Within a learned potential, at 300 K with vibrations, on a structure that the potential relaxed and DFT didn't, Pd3Tl7 (space group P63mc) is found to have a V(300 K) from an ML potential including phonons of 22.55 Å^3/atom.
Zr5Os3N (space group P63/mcm) was studied in a learned potential, at 300 K with vibrations, on a structure that the potential relaxed and DFT didn't, where its V(300 K) from an ML potential including phonons equals 17.07 Å^3/atom.
TbNi2Ge2 (space group P4/nmm) was studied in a learned potential, at 300 K with vibrations, on a structure that the potential relaxed and DFT didn't, where its V(300 K) from an ML potential including phonons equals 15.87 Å^3/atom.